Computed values

tetragonal Al4CN2O [I-42m, tetragonal], neutral carbon-site vacancy, calculated in a cell of 40 atoms
functional: r2SCAN+D4
calculated width of the largest electronic gap close to E_F: 1.834 eV
calculated occupied-unoccupied gap: 0.532 eV

cubic NaIn2GaF6 [Fm-3m, cubic], gallium-site aluminum, 1 out of 4
functional: LDA
calculated width of the largest electronic gap close to E_F: 3.081 eV
calculated occupied-unoccupied gap: 3.081 eV

tetragonal Fe14CoNi [I4/mmm, tetragonal]
functional: SevenNet-0 (machine-learned potential)
formation energy per atom: -0.05 eV/atom

NiAs-type cobalt monoantimonide, antimony-site gallium, 1 out of 16
functional: HSE06
density of states within about 0.4 eV of the Fermi energy: 0.460 states/eV per atom